Computed values

- LaYIr$_{2}$P$_{2}$O$_{2}$ in P4mm, substitutional Se impurity at the P site (site 1 of 2), 1 in 8: vdW-DF-cx electronic DOS in a window of about ±0.4 eV centered on the Fermi energy 0.250 states/eV per atom
- W$_{3}$RhB$_{3}$ (tungsten rhodium boride) in Cmcm: r2SCAN+SOC electronic DOS in a window of about ±0.4 eV centered on the Fermi energy 0.380 states/eV per atom
- Fe$_{6}$PdPt$_{3}$Ni$_{4}$ intermetallic in P1: HSE06 hybrid DFT (remark: doubtful: the cells may be in different spin or electronic states, so their differences needn't come from the stated change) electronic DOS in a window of about ±0.4 eV centered on the Fermi energy 0.357 states/eV per atom, spin polarization ratio near the Fermi energy -42.59 %, maximum atom-resolved spin moment 3.353 Bohr magnetons
- W$_{2}$Al$_{5}$ intermetallic in P4/mbm, neutral Al vacancy (site 2 of 2), 42-atom cell: DFT (PBEsol) (remark: doubtful: a label or description may not fit the structure that was computed) electronic DOS in a window of about ±0.4 eV centered on the Fermi energy 0.472 states/eV per atom
- HfMoCN in P31m, substitutional In impurity at the Mo site (3-fold site), 1 in 9: vdW-DF-cx electronic DOS in a window of about ±0.4 eV centered on the Fermi energy 0.332 states/eV per atom
- Ta$_{2}$Nb$_{4}$As$_{3}$P$_{3}$ in Cm: HSE12 electronic DOS in a window of about ±0.4 eV centered on the Fermi energy 0.149 states/eV per atom
- Fe4Pt2Pd5Ni5 in Cm: DFT (PBEsol) electronic DOS in a window of about ±0.4 eV centered on the Fermi energy 0.941 states/eV per atom, spin polarization ratio near the Fermi energy -56.99 %, Hill shear modulus 92.56 GPa, VRH Young's modulus 243.1 GPa, maximum atom-resolved spin moment 3.180 Bohr magnetons, Poisson's ratio (Voigt–Reuss–Hill average) 0.313
- TiV$_{2}$Sn intermetallic in P4$_{2}$/mmc: r2SCAN+SOC electronic DOS in a window of about ±0.4 eV centered on the Fermi energy 1.344 states/eV per atom
- Fe2PtNiN in P4/mmm, #123: vdW-DF electronic DOS in a window of about ±0.4 eV centered on the Fermi energy 0.815 states/eV per atom, spin polarization ratio near the Fermi energy -62.73 %, maximum atom-resolved spin moment 2.701 Bohr magnetons
- HfTaSeTe$_{3}$ in Pm: rVV10 electronic DOS in a window of about ±0.4 eV centered on the Fermi energy 0.494 states/eV per atom
- T′-type La326, substitutional F impurity at the O site (4-fold site), 1 in 18: DFT (PBEsol) electronic DOS in a window of about ±0.4 eV centered on the Fermi energy 0.268 states/eV per atom, spin polarization ratio near the Fermi energy -20.95 %, total magnetization of the cell 1.908 Bohr magnetons, maximum atom-resolved spin moment 0.298 Bohr magnetons
- LiNiH$_{3}$ (lithium nickel hydride) in Pm$\bar{3}$m, substitutional F impurity at the H site, 1 in 24: r2SCAN meta-GGA electronic DOS in a window of about ±0.4 eV centered on the Fermi energy 0.155 states/eV per atom
- Ti$_{2}$In$_{5}$ intermetallic in P4/mbm, substitutional Ru impurity at the In site (site 2 of 2), 1 in 20: r2SCAN meta-GGA electronic DOS in a window of about ±0.4 eV centered on the Fermi energy 0.646 states/eV per atom
- TiNi$_{2}$Te$_{3}$ (titanium nickel telluride) in P2$_{1}$/m, neutral Ti on the Te site (next to 2 Ni and 2 Ti), 24-atom cell: rVV10 electronic DOS in a window of about ±0.4 eV centered on the Fermi energy 0.875 states/eV per atom
- GdPt$_{2}$Si$_{2}$ (gadolinium platinum silicide) in P4/nmm: HISS electronic DOS in a window of about ±0.4 eV centered on the Fermi energy 0.348 states/eV per atom, spin polarization ratio near the Fermi energy -2.66 %, maximum atom-resolved spin moment 7.127 Bohr magnetons
- TaCoCuAl intermetallic in P4mm, substitutional Ir impurity at the Co site, 1 in 8: r2SCAN meta-GGA electronic DOS in a window of about ±0.4 eV centered on the Fermi energy 0.577 states/eV per atom
- Zr$_{3}$O (zirconium oxide) in P6$_{3}$22, substitutional Pd impurity at the Zr site, 1 in 18: TM electronic DOS in a window of about ±0.4 eV centered on the Fermi energy 0.688 states/eV per atom
- Cr2RhN in P-6m2, neutral Cr vacancy, 36-atom cell: SOGGA electronic DOS in a window of about ±0.4 eV centered on the Fermi energy 0.953 states/eV per atom
- NbMo$_{7}$ intermetallic in P4/mmm, substitutional vanadium impurity at the Nb site, 1 in 4: HSE06 hybrid DFT electronic DOS in a window of about ±0.4 eV centered on the Fermi energy 0.404 states/eV per atom
- Pt$_{6}$AuGa intermetallic in P4/mmm, neutral Ga vacancy, 32-atom cell: HSEsol electronic DOS in a window of about ±0.4 eV centered on the Fermi energy 0.683 states/eV per atom
- Sr$_{4}$Nb$_{3}$O$_{10}$ (strontium niobium oxide) in I4/mmm, substitutional Y impurity at the Sr site (9-fold site), 1 in 8: r2SCAN meta-GGA electronic DOS in a window of about ±0.4 eV centered on the Fermi energy 0.282 states/eV per atom
- TiMo$_{3}$Si$_{2}$C$_{6}$ in P3m1, substitutional Nb impurity at the Ti site, 1 in 4: v2-sregTM electronic DOS in a window of about ±0.4 eV centered on the Fermi energy 0.450 states/eV per atom
- Mg$_{6}$Ag$_{5}$Sn intermetallic in C2/m: DFT-LDA electronic DOS in a window of about ±0.4 eV centered on the Fermi energy 0.281 states/eV per atom
- BaAu$_{3}$Ga$_{2}$ intermetallic in P6/mmm, substitutional Pt impurity at the Au site, 1 in 18: HSE06 hybrid DFT electronic DOS in a window of about ±0.4 eV centered on the Fermi energy 0.382 states/eV per atom